With r2SCAN meta-GGA, we obtain for CaCuO2 (P4/mmm) a density of electronic states g(E) within roughly 0.4 eV on either side of the Fermi level of 0.177 states/eV per atom.
Calculations on a neutral Ir-on-Mg antisite in MgNb2Ir3 (P4/mmm) (24-atom cell) with DFT (PBEsol) yield a density of electronic states g(E) within roughly 0.4 eV on either side of the Fermi level of 0.899 states/eV per atom.
Calculations on the neutral O interstitial in rhombohedral CdRhF6 (R-3) (32-atom supercell) with DFT (PBEsol) yield a density of electronic states g(E) within roughly 0.4 eV on either side of the Fermi level of 0.539 states/eV per atom, a spin polarisation of the electronic states near the Fermi level of -55.75 %, a net spin magnetic moment per cell of 4 μB and a largest atomic spin magnetic moment of 0.586 μB.
Calculations on a neutral Au-site vacancy in orthorhombic CaAu2 (Imma) (24-atom supercell) with r²SCAN+D4 yield a density of electronic states g(E) within roughly 0.4 eV on either side of the Fermi level of 0.314 states/eV per atom.
With r2SCAN meta-GGA, we obtain for tetragonal NbAu6Zn (P4/mmm) a density of electronic states g(E) within roughly 0.4 eV on either side of the Fermi level of 0.767 states/eV per atom.
Calculations on neutral Bi on the P site in hexagonal Ti2PBi (P63/mmc) (32-atom supercell) with HSE06 hybrid DFT yield a density of electronic states g(E) within roughly 0.4 eV on either side of the Fermi level of 0.375 states/eV per atom.
Calculations on neutral Ti on the Mg site in rhombohedral MgTi3Co4 (R-3m) (32-atom supercell) with DFT (PBEsol) yield a density of electronic states g(E) within roughly 0.4 eV on either side of the Fermi level of 0.857 states/eV per atom, a spin polarisation of the electronic states near the Fermi level of 16.95 %, a net spin magnetic moment per cell of 8.332 μB and a largest atomic spin magnetic moment of 0.813 μB.
With r2SCAN meta-GGA, we obtain for Ir substituting for Cr in C15 NbCr2 (Fd-3m) (1 in 16) a density of electronic states g(E) within roughly 0.4 eV on either side of the Fermi level of 1.115 states/eV per atom.
Calculations on hexagonal TaZn3 (P-6m2) with r2SCAN meta-GGA yield a density of electronic states g(E) within roughly 0.4 eV on either side of the Fermi level of 0.484 states/eV per atom.
With HSE03, we obtain for hcp Li (P63/mmc) a density of electronic states g(E) within roughly 0.4 eV on either side of the Fermi level of 0.436 states/eV per atom.
With optB88-vdW, we obtain for tetragonal Ca2ZrPt3Ge4 (P-4m2) a density of electronic states g(E) within roughly 0.4 eV on either side of the Fermi level of 0.457 states/eV per atom.
Calculations on a neutral Ca-site vacancy in tetragonal Ca2Cu3ZnGe4 (P-4m2) (30-atom supercell) with DFT (PBEsol) yield a density of electronic states g(E) within roughly 0.4 eV on either side of the Fermi level of 0.356 states/eV per atom.
Calculations on a Cr atom occupying a Fe lattice site (next to 9 Fe and 3 Ni) in trigonal FeCo2Ni (P3m1) (Cr doping level: 16.7%) with DFT (PBEsol) (remark: doubtful) yield a density of electronic states g(E) within roughly 0.4 eV on either side of the Fermi level of 1.169 states/eV per atom, a spin polarisation of the electronic states near the Fermi level of -31.33 %, a net spin magnetic moment per cell of 27.3 μB and a largest atomic spin magnetic moment of 2.255 μB.
Calculations on a Ta atom occupying a Zr lattice site (14-fold site) in orthorhombic Zr3AlN (Cmcm) (1-in-18 replacement) with r2SCAN meta-GGA yield a density of electronic states g(E) within roughly 0.4 eV on either side of the Fermi level of 0.545 states/eV per atom.
With AM05, we obtain for a Bi atom occupying a W lattice site (15-fold site) in monoclinic W5Si3 (pentatungsten trisilicide) (C2/c) (1-in-20 replacement) a density of electronic states g(E) within roughly 0.4 eV on either side of the Fermi level of 0.568 states/eV per atom.
With HSE06 hybrid DFT, we obtain for neutral Ir on the Ni site in orthorhombic Hf5IrNi2 (Fmmm) (32-atom supercell) a density of electronic states g(E) within roughly 0.4 eV on either side of the Fermi level of 0.674 states/eV per atom.
Calculations on hexagonal Sr7Ag3 (P63mc) with r²SCAN+SOC yield a density of electronic states g(E) within roughly 0.4 eV on either side of the Fermi level of 0.851 states/eV per atom.
Calculations on a Sn atom occupying an In lattice site in tetragonal Mg2Ag2In (P4/mbm) (1-in-6 replacement) with DFT (PBEsol) (remark: doubtful) yield a density of electronic states g(E) within roughly 0.4 eV on either side of the Fermi level of 0.278 states/eV per atom.
With r2SCAN meta-GGA, we obtain for a Cd atom occupying an Au lattice site in rhombohedral Co2AuSi4 (R-3m) (1-in-4 replacement) a density of electronic states g(E) within roughly 0.4 eV on either side of the Fermi level of 0.352 states/eV per atom.
Calculations on a neutral W-site vacancy in rhombohedral WSiC2 (R3m) (28-atom supercell) with rev-vdW-DF2 yield a density of electronic states g(E) within roughly 0.4 eV on either side of the Fermi level of 0.369 states/eV per atom.
With WC, we obtain for orthorhombic Sr7Pd2Ag2 (Imm2) a density of electronic states g(E) within roughly 0.4 eV on either side of the Fermi level of 0.565 states/eV per atom.
Calculations on a Sc atom occupying a Ti lattice site in monoclinic TiAg4 (C2/m) (1-in-6 replacement) with DFT (PBEsol) yield a density of electronic states g(E) within roughly 0.4 eV on either side of the Fermi level of 0.578 states/eV per atom.
With rev-vdW-DF2, we obtain for monoclinic Ni6In2SnSb (P2) a density of electronic states g(E) within roughly 0.4 eV on either side of the Fermi level of 0.614 states/eV per atom.
With rev-vdW-DF2, we obtain for neutral Pd on the Mo site in tetragonal MoPt6Pd (P4/mmm) (32-atom supercell) a density of electronic states g(E) within roughly 0.4 eV on either side of the Fermi level of 1.087 states/eV per atom.
With r2SCAN meta-GGA, we obtain for a neutral Ge-site vacancy in monoclinic Sc4GeAsTe2 (P2/m) (32-atom supercell) a density of electronic states g(E) within roughly 0.4 eV on either side of the Fermi level of 0.425 states/eV per atom.
Calculations on a Nb atom occupying a Si lattice site in A15 trimolybdenum silicide (Pm-3n) (1-in-8 replacement) with r2SCAN meta-GGA yield a density of electronic states g(E) within roughly 0.4 eV on either side of the Fermi level of 0.524 states/eV per atom.
Calculations on a neutral Mo-site vacancy in orthorhombic TiMoPd6 (Pmm2) (32-atom supercell) with HSE06 hybrid DFT yield a density of electronic states g(E) within roughly 0.4 eV on either side of the Fermi level of 0.456 states/eV per atom.
With HSE06 hybrid DFT, we obtain for an Ag atom occupying a Pt lattice site (6-fold site) in cubic Y6Pt13Ga4 (Im-3m) (1-in-26 replacement) a density of electronic states g(E) within roughly 0.4 eV on either side of the Fermi level of 0.320 states/eV per atom.
Calculations on a Ta atom occupying a Zr lattice site in rhombohedral Zr2VFe3 (R-3m) (1-in-8 replacement) with DFT-LDA yield a density of electronic states g(E) within roughly 0.4 eV on either side of the Fermi level of 1.222 states/eV per atom, a spin polarisation of the electronic states near the Fermi level of -10.25 %, a net spin magnetic moment per cell of 11.59 μB and a largest atomic spin magnetic moment of 1.322 μB.
Calculations on an As atom occupying a S lattice site in 1T-niobium disulphide (P-3m1) (1-in-18 replacement) with sX-LDA yield a density of electronic states g(E) within roughly 0.4 eV on either side of the Fermi level of 0.456 states/eV per atom.
With DFT (PBEsol), we obtain for a neutral Sn interstitial in Ag2CuSnS4 (I-4) (32-atom cell) a density of electronic states g(E) within roughly 0.4 eV on either side of the Fermi level of 0.327 states/eV per atom.
Calculations on rhombohedral Hf3Nb3Sn2 (R-3) with BEEF-vdW yield a density of electronic states g(E) within roughly 0.4 eV on either side of the Fermi level of 1.047 states/eV per atom.